Calculated properties

SnHfO₄ in P4/nmm / LAK / hole effective mass mh* harmonically averaged over directions 0.943 m_0
H₈N₂ClF in F4̄3m, at p = 2.5 GPa / DFT (PBEsol) (remark: doubtful: two programs disagree under PBEsol) / hole effective mass mh* harmonically averaged over directions 1.406 m_0
AlWO₄ in C2/m / DFT (r2SCAN) (remark: doubtful) / hole effective mass mh* harmonically averaged over directions 5.101 m_0
kyanite (Al₂SiO₅), under uniaxial strain of +1.5% in the [010] direction / DFT (r2SCAN) / hole effective mass mh* harmonically averaged over directions 2.613 m_0 / E(ε) − E(0) 1.975 meV per atom / uniaxial stress σ (positive in tension) 4.928 GPa
CH₇N₇O₄ in Pc / LAK (remark: doubtful) / hole effective mass mh* harmonically averaged over directions 4.589 m_0
GeH₂I₂ in C2/m / hybrid DFT (HSE06) (remark: doubtful) / hole effective mass mh* harmonically averaged over directions 1.165 m_0
CaGeSeO₆ in P312 / hybrid DFT (HSE06) (remark: doubtful) / hole effective mass mh* harmonically averaged over directions 5.094 m_0
C10H8 in P21/c / HSE06+D3 (remark: doubtful) / hole effective mass mh* harmonically averaged over directions 2.742 m_0
Ag₂SiS₃ in Cmc2₁ / DFT (r2SCAN) / hole effective mass mh* harmonically averaged over directions 1.091 m_0
selenium monosulfide in C2 / DFT (LDA) / hole effective mass mh* harmonically averaged over directions 0.874 m_0
C15H7Cl2N4O2 in P21/c, at 1 GPa / r2SCAN+D3(BJ) / hole effective mass mh* harmonically averaged over directions 0.943 m_0
carbon dioxide phase III, at p = 2 GPa / mBJ / hole effective mass mh* harmonically averaged over directions 3.323 m_0
GaSCl in Amm2, (001) biaxial strain, ε = +1.5% / DFT (LDA) / hole effective mass mh* harmonically averaged over directions 2.334 m_0
Al₂Ca₂Se₅ in P3̄m1 / r2SCAN+D3(BJ) / hole effective mass mh* harmonically averaged over directions 0.609 m_0 / G_Hill 20.44 GPa / isotropic Young's modulus in the Voigt–Reuss–Hill (VRH) scheme 51.75 GPa / C11 83.26 GPa / C12 31.54 GPa
AlFeNaH₆ in P312, (0001) biaxial strain, ε = -1.5% / TASK (remark: doubtful) / hole effective mass mh* harmonically averaged over directions 6.898 m_0
higher manganese silicide Mn₄Si₇, under uniaxial strain of -1.6% in the [001] direction / LAK (remark: doubtful) / hole effective mass mh* harmonically averaged over directions 2.433 m_0
IGZO in R3m / GAM / hole effective mass mh* harmonically averaged over directions 1.269 m_0
ZrTeSe4 in C2/m, +3% biaxial strain in the (100) plane / rev-vdW-DF2 (remark: doubtful: the gap is so narrow that the bands may be inverted) / hole effective mass mh* harmonically averaged over directions 0.465 m_0
3R-molybdenum diselenide, under uniaxial strain of +2% in the [0001] direction / vdW-DF-cx / hole effective mass mh* harmonically averaged over directions 1.078 m_0; vs measured: MoSe2 (phase not stated): hole mass 0.75 m_e (monolayer, spin-resolved, heavier of two spin-split valence bands)
In6WO12 in R-3, on the lattice of Tl6WO12 / DFT (r2SCAN) / hole effective mass mh* harmonically averaged over directions 4.409 m_0
SnGeS₂Se₂ in Cm / DFT (LDA) / hole effective mass mh* harmonically averaged over directions 0.535 m_0
Bi₂SbAsS₆Se₂ in P1 / DFT (r2SCAN) (remark: doubtful) / hole effective mass mh* harmonically averaged over directions 1.514 m_0
magnesium nitride in P3̄m1, (112̄0) biaxial strain, ε = +3% / BLYP / hole effective mass mh* harmonically averaged over directions 0.389 m_0 / E(ε) − E(0) 11.85 meV per atom / direction-averaged in-plane stress σip (positive for tension) 5.097 GPa
scheelite-type yttrium orthovanadate, ε_biax = +2.4% in the (100) plane, all other strains zero / DFT (PBEsol) / hole effective mass mh* harmonically averaged over directions 2.251 m_0 / direction-averaged in-plane stress σip (positive for tension) 7.213 GPa